Simulation summary

product complex of the gas-phase ligand exchange Rh(Me-amd)(CO)2 + Al(CH3)3 → Rh(CH3)(CO)2 + Al(Me-amd)(CH3)2, singlet; Me-amd: N,N'-dimethylacetamidinate by PW6B95-D3(BJ)//ωB97X-D3(BJ) (remark: not checked against measurements) -> H(298 K) − ΣH(free reactants, 298 K) -149.5 kJ mol⁻¹
pre-reaction complex of the gas-phase protolysis TiCl4 + CH3CH2OH → Ti(CH3CH2O)Cl3 + HCl, spin singlet by PBE0-D3(BJ)//ωB97X-D3(BJ) (remark: not checked against measurements) -> H(298 K) − ΣH(free reactants, 298 K) -48.1 kJ mol⁻¹
product complex of the gas-phase protolysis ScCp2Cl + HI → ScCp2I + HCl, spin singlet by r2SCAN-D4//ωB97X-D3(BJ) (remark: not checked against measurements) -> H(298 K) − ΣH(free reactants, 298 K) -40.8 kJ mol⁻¹
reactant complex of the gas-phase oxidative addition Rh(EtCp) + H2O → RhH(EtCp)(OH), triplet state by PBE0-D3(BJ)//ωB97X-D3(BJ) (remark: not checked against measurements) -> H(298 K) − ΣH(free reactants, 298 K) -55.2 kJ mol⁻¹